| compound | symmetry | system | method | result | expt. |
|---|---|---|---|---|---|
| Bi2S3 | P-3m1 | - | optB88-vdW | calculated density 6.30 g/cm3; signed distance to the hull of all other phases (positive above) 19 meV atom⁻¹ | Bi2S3 (orthorhombic, Pnma): density 6.78 g/cm³ (298 K) |
| PbNd3Sn3TaO14 | P3121 | - | r2SCAN | calculated density 7.71 g/cm3; signed distance to the hull of all other phases (positive above) 12 meV atom⁻¹ | - |
| Sc4Ir8Al3Si | Pm-3m | - | r2SCAN | calculated density 12.80 g/cm3; cohesive energy 6.55 eV atom⁻¹; DOS at the Fermi level 0.42 per eV per atom | - |
| MnAlSi | I4mm | - | r2SCAN | calculated density 5.13 g/cm3; signed distance to the hull of all other phases (positive above) 30 meV atom⁻¹; cohesive energy 4.12 eV atom⁻¹ | - |
| Nb7VC8 | Fm-3m | - | r2SCAN | calculated density 7.50 g/cm3; signed distance to the hull of all other phases (positive above) 36 meV atom⁻¹; cohesive energy 7.52 eV atom⁻¹; DOS at the Fermi level 0.34 per eV per atom | - |
| CaCuZn4 | P-6m2 | - | PBEsol | calculated density 6.23 g/cm3; signed distance to the hull of all other phases (positive above) 1 meV atom⁻¹; DOS at the Fermi level 0.50 per eV per atom | - |
| TmY7Ac8O24 | P-1 | - | r2SCAN | calculated density 7.80 g/cm3; signed distance to the hull of all other phases (positive above) 1 meV atom⁻¹ | - |
| ZrGeSi | Cmcm | - | r2SCAN | calculated density 6.07 g/cm3; signed distance to the hull of all other phases (positive above) 6 meV atom⁻¹; cohesive energy 5.39 eV atom⁻¹; DOS at the Fermi level 0.20 per eV per atom | - |
| ZnGa2GeN4 | I-4 | - | r2SCAN | calculated density 6.11 g/cm3; signed distance to the hull of all other phases (positive above) 18 meV atom⁻¹; cohesive energy 4.25 eV atom⁻¹ | - |
| Lu6TcO12 | R-3 | - | r2SCAN | calculated density 9.14 g/cm3; signed distance to the hull of all other phases (positive above) 1 meV atom⁻¹; cohesive energy 6.82 eV atom⁻¹ | - |
| Ta3VMo2Si12 | C222 | no spin | r2SCAN | calculated density 7.54 g/cm3; cohesive energy 5.74 eV atom⁻¹; DOS at the Fermi level 0.378 per eV per atom | - |
| Be3TeS2 | Cmc21 | - | r2SCAN+rVV10 | calculated density 3.61 g/cm3; signed distance to the hull of all other phases (positive above) 69 meV atom⁻¹; cohesive energy 4.30 eV atom⁻¹ | - |
| Na3BaNiBi5 | P21/m | no spin | r2SCAN+rVV10 | calculated density 7.60 g/cm3; cohesive energy 2.75 eV atom⁻¹; DOS at the Fermi level 0.404 per eV per atom | - |
| Li3CaB6C6 | P-31m | - | r2SCAN | calculated density 2.16 g/cm3; cohesive energy 5.95 eV atom⁻¹; DOS at the Fermi level 0.189 per eV per atom | - |
| Zr4O5N2 | C2/c | - | r2SCAN | calculated density 5.95 g/cm3; cohesive energy 7.30 eV atom⁻¹ | - |
| IrSbSe | Pmn21 | - | r2SCAN | calculated density 10.39 g/cm3; signed distance to the hull of all other phases (positive above) 19 meV atom⁻¹; cohesive energy 4.59 eV atom⁻¹ | IrSbSe (pyrite type, P213): density 11.04 g/cm³ (298 K, ordered, X-ray density) |
| CaOs6Si4 | P-6m2 | - | r2SCAN | calculated density 13.63 g/cm3; cohesive energy 6.53 eV atom⁻¹; DOS at the Fermi level 0.299 per eV per atom | - |
| Cu5(AsO4)3 | C2/c | - | r2SCAN+U | calculated density 5.00 g/cm3; signed distance to the hull of all other phases (positive above) 14 meV atom⁻¹ | - |
| NiCu7 | Fm-3m | - | r2SCAN | calculated density 9.27 g/cm3; signed distance to the hull of all other phases (positive above) 6 meV atom⁻¹; cohesive energy 3.98 eV atom⁻¹; DOS at the Fermi level 0.30 per eV per atom | - |
| VMn2Co3Ge3 | Pnma | - | r2SCAN | calculated density 7.89 g/cm3; signed distance to the hull of all other phases (positive above) 58 meV atom⁻¹; cohesive energy 4.33 eV atom⁻¹; DOS at the Fermi level 0.39 per eV per atom | - |
| TmZnGa | P63mc | - | r2SCAN | calculated density 8.84 g/cm3; signed distance to the hull of all other phases (positive above) -66 meV atom⁻¹; DOS at the Fermi level 0.12 per eV per atom | - |
| BeB2O4 | I-42d | - | r2SCAN | calculated density 3.42 g/cm3; signed distance to the hull of all other phases (positive above) 124 meV atom⁻¹; cohesive energy 6.52 eV atom⁻¹ | - |
| NbVO4 | P-421m | - | r2SCAN+U | calculated density 5.19 g/cm3; signed distance to the hull of all other phases (positive above) -38 meV atom⁻¹ | - |
| Tl2SeS | Fmmm | - | r2SCAN+rVV10 | calculated density 7.96 g/cm3; signed distance to the hull of all other phases (positive above) 4 meV atom⁻¹; cohesive energy 2.97 eV atom⁻¹ | - |